Simulation summary

[r2SCAN ΔSCF on r2SCAN+rVV10 geometries] (101)-oriented α-cristobalite SiO2 with a single-silanol surface concentration of 4.9 × 10¹⁴ cm⁻², C atom (in C3H9O3Si; bonded to 3 H and Si; one of 2 alike) of the adsorbed product of the step O-SiMe3* + O3 → O-SiMe2(CH2-OOOH)* (earlier: SiMe3(NMe2) binds at O-H and loses NMe2 as HNMe2), adsorbed at a surface density of 0.61 × 10¹⁴ per cm² (remark: not checked against measurements; the product may have lower forms): core-level C 1s binding-energy shift (relative to C bonded to 3 H and Si in gaseous SiMe3(NMe2)) = -0.01 eV, initial-state part of the C 1s shift (relative to C bonded to 3 H and Si in gaseous SiMe3(NMe2)) = 0.60 eV, final-state (screening) part of the C 1s shift (relative to C bonded to 3 H and Si in gaseous SiMe3(NMe2)) = -0.61 eV